Calculated properties

compound	space group	system	method	result
Sr2Zn3	Immm	-	r²SCAN	volume 26.3 Å3/atom
Ag1 Cs2 Np3 S8	P1	-	r²SCAN+rVV10	net spin moment 0.57 μB/atom
Hf2 N1	P-3m1	-	r²SCAN	CIELAB lightness L* 71; CIELAB a* -1; CIELAB b* 2; C* value in CIELAB color space 2
F2 Gd1 Se2 Y1	P4mm	155Gd Mössbauer resonance	r²SCAN	isomer shift δ at the Gd site referred to a source embedded in SmPd3 0.62 mm/s; Gd quadrupole coupling constant 2.78 mm/s; EFG Vzz (Gd) 6.31 ×10²¹ V/m²; electric field gradient asymmetry η at the gadolinium nucleus 0.00
ThMn12-type YCo12	-	-	r²SCAN	volume 12.1 Å3/atom
Ba2 Si5 Sr2 Zn3	P-6m2	-	r²SCAN	plasma frequency 3.18 eV; √⟨v_F²⟩ 6.04 ×10⁵ m/s; product of resistivity and mean free path 32.0 ×10⁻¹⁶ Ω m²; minimum plasma frequency 0.12 eV; maximum plasma frequency 3.90 eV; ρλ product along the best axis 21.3 ×10⁻¹⁶ Ω m²
BaMn2Ti2O7	Imm2	-	r²SCAN+U	a-axis hole effective mass 4.5 m_e
Co3 Ni1 Pt4	I4/mmm	-	r²SCAN	magnetization 0.95 T; spin polarization at EF -59 %
As2 K6 Pt1	R-3m	-	HSE06	calculated minimum direct band gap 0.40 eV; calculated SOC-corrected band gap 0.28 eV; calculated spin-orbit-corrected direct band-gap energy 0.28 eV
Ga2 Ni1 Tm1	Cmcm	-	r²SCAN	average Bader charge of Tm 1.55 e; average Bader charge of Ni -0.86 e; average Bader charge of Ga -0.34 e
C14H16N6NiO4S2	P-1	-	r²SCAN+rVV10	dNN(C–S) 1.63 Å; dNN(Ni–N) 2.02 Å
ordered AgGe0.5Si0.5S2	Pmn21	-	HSE06	calculated minimum direct band gap 2.86 eV; calculated SOC-corrected band gap 2.50 eV